According to DFT (PBEsol), a neutral tantalum vacancy defect (site 2 of 2) in C5 Nb2 Ta3 (C2/m) (30-atom simulation cell) has an electronic DOS in a window of about ±0.4 eV centered on the Fermi energy of 0.280 states/eV per atom.

According to r²SCAN+D3(BJ), Mo1 Nb2 Si8 Ti1 (C222) has an electronic DOS in a window of about ±0.4 eV centered on the Fermi energy of 0.341 states/eV per atom.

At the DFT (PBE) level, geversite (platinum diantimonide) shows an electronic DOS in a window of about ±0.4 eV centered on the Fermi energy of 0.177 states/eV per atom.

According to r2SCAN meta-GGA, a neutral Ga vacancy in GaAlAsBi (R3m) (28-atom cell) has an electronic DOS in a window of about ±0.4 eV centered on the Fermi energy of 0.256 states/eV per atom.

At the DFT (PBEsol) level, C2 Hf1 N4 Ru1 Ti4 (C2) (remark: doubtful: it relaxed to a cell whose proportions differ from the given one's by over 8%) shows an electronic DOS in a window of about ±0.4 eV centered on the Fermi energy of 0.510 states/eV per atom and a ΔH_mix relative to Ti₂HfCN₂ (Imm2) and Ti₂RuCN₂ (Imm2) of 42.97 meV per atom.

At the DFT-LDA level, Ge2 La1 Ru3 (P6/mmm) shows an electronic DOS in a window of about ±0.4 eV centered on the Fermi energy of 0.889 states/eV per atom.

At the r²SCAN+rVV10 level, In4 S1 Se3 (Pm3̄m) shows an electronic DOS in a window of about ±0.4 eV centered on the Fermi energy of 0.429 states/eV per atom.

At the DFT (PBE) level, C4 Mo3 W1 (P6̄m2) shows an electronic DOS in a window of about ±0.4 eV centered on the Fermi energy of 0.202 states/eV per atom.

According to DFT (PBE), a neutral tantalum vacancy defect in N2 Nb1 Ta1 (Pmm2) (32-atom simulation cell) has an electronic DOS in a window of about ±0.4 eV centered on the Fermi energy of 0.238 states/eV per atom.

At the DFT (PBEsol) level, Ge5 Pb1 Si2 Sn2 (C2) shows an electronic DOS in a window of about ±0.4 eV centered on the Fermi energy of 0.060 states/eV per atom and a ΔH_mix relative to Sn₂Si₃Ge₅ (C2) and Sn₂Pb₃Ge₅ (C2) of 9.230 meV per atom.

At the DFT (PBEsol) level, Co3 S1 Se1 Si2 (R3m) shows an electronic DOS in a window of about ±0.4 eV centered on the Fermi energy of 0.536 states/eV per atom, a DOS spin polarization near E_F of 5.65 % and a maximum spin magnetic moment on a single atom of 0.115 μ_B.

At the WC level, Bi1 Ca2 In1 Sr2 (Pmm2) shows an electronic DOS in a window of about ±0.4 eV centered on the Fermi energy of 0.678 states/eV per atom.

According to r²SCAN+SOC, a neutral N vacancy (next to 2 Hf and 4 Ti) in Hf3TiC2N2 (P4mm) (32-atom cell) has an electronic DOS in a window of about ±0.4 eV centered on the Fermi energy of 0.240 states/eV per atom.

At the DFT (PBE) level, Ag1 Au1 Cd4 Li2 (R3m) shows an electronic DOS in a window of about ±0.4 eV centered on the Fermi energy of 0.311 states/eV per atom.

At the DFT-LDA level, N2 Ta1 Ti1 (P3̄m1) shows an electronic DOS in a window of about ±0.4 eV centered on the Fermi energy of 0.545 states/eV per atom.

At the DFT (PBEsol) level, substitutional antimony on the silicon site (12-fold site) in C49 titanium disilicide (Cmcm) (doped with 5% antimony) shows an electronic DOS in a window of about ±0.4 eV centered on the Fermi energy of 0.342 states/eV per atom.

At the r²SCAN+rVV10 level, a neutral tungsten vacancy defect in Se1 Te3 W1 Zr1 (P3m1) (24-atom simulation cell) shows an electronic DOS in a window of about ±0.4 eV centered on the Fermi energy of 0.560 states/eV per atom.

At the vdW-DF-cx level, a neutral indium vacancy defect (10-fold site) in Bi1 In5 (R3̄m) (24-atom simulation cell) shows an electronic DOS in a window of about ±0.4 eV centered on the Fermi energy of 0.439 states/eV per atom.

At the DFT (PBEsol) level, substitutional oxygen on the nitrogen site (next to 3 Hf and 3 Zr) in C1 Hf1 N2 Zr2 (P3m1) (site fraction 1/8) shows an electronic DOS in a window of about ±0.4 eV centered on the Fermi energy of 0.287 states/eV per atom.

At the DFT (PBEsol) level, substitutional zinc on the silver site in Ag1 Bi2 Ir1 Lu2 (R3m) (site fraction 1/4) shows an electronic DOS in a window of about ±0.4 eV centered on the Fermi energy of 0.221 states/eV per atom.

At the DFT-LDA level, a neutral Si-on-W antisite in WTi3Si4 (Pmm2) (32-atom cell) shows an electronic DOS in a window of about ±0.4 eV centered on the Fermi energy of 0.552 states/eV per atom.

According to DFT (PBEsol), silver antimony selenide (P4/mmm) has an electronic DOS in a window of about ±0.4 eV centered on the Fermi energy of 0.360 states/eV per atom.

At the DFT (PBEsol) level, Ge1 Ni6 Pt2 Si3 (Pm) shows an electronic DOS in a window of about ±0.4 eV centered on the Fermi energy of 0.384 states/eV per atom.

According to r²SCAN+D4, Al1 Cu3 (P2₁/m) has an electronic DOS in a window of about ±0.4 eV centered on the Fermi energy of 0.262 states/eV per atom.

According to DFT-LDA, Al1 N2 Nb1 (R3̄m) has an electronic DOS in a window of about ±0.4 eV centered on the Fermi energy of 0.227 states/eV per atom.

At the DFT-LDA level, substitutional carbon on the phosphorus site in Ag1 P4 Ti1 Zn3 (P4̄3m) (site fraction 1/16) (remark: doubtful: the average over energy may be far from the value at the Fermi level itself, and can even change the other way) shows an electronic DOS in a window of about ±0.4 eV centered on the Fermi energy of 0.409 states/eV per atom.

At the DFT (PBE) level, Ge1 Ni2 Pt6 Si3 (Pm) shows an electronic DOS in a window of about ±0.4 eV centered on the Fermi energy of 0.283 states/eV per atom.

At the DFT-LDA level, orthorhombic palladium disulfide shows an electronic DOS in a window of about ±0.4 eV centered on the Fermi energy of 0.224 states/eV per atom.

According to DFT (PBEsol), a neutral tin vacancy defect (site 2 of 2) in Ge1 Si3 Sn2 (P3m1) (24-atom simulation cell) has an electronic DOS in a window of about ±0.4 eV centered on the Fermi energy of 0.276 states/eV per atom.

At the revPBE level, a neutral nitrogen vacancy defect (next to 3 Hf and 3 Zr) in Hf3 N5 Zr2 (C2/m) (30-atom simulation cell) shows an electronic DOS in a window of about ±0.4 eV centered on the Fermi energy of 0.326 states/eV per atom.

At the DFT (PBEsol) level, substitutional indium on the silicon site in Mn5Si3-type Y₅Si₃ (site fraction 1/12) shows an electronic DOS in a window of about ±0.4 eV centered on the Fermi energy of 0.706 states/eV per atom.

At the DFT (PBE) level, substitutional silver on the palladium site in Al3 Hf2 Pd1 (R3̄m) (site fraction 1/4) shows an electronic DOS in a window of about ±0.4 eV centered on the Fermi energy of 0.773 states/eV per atom.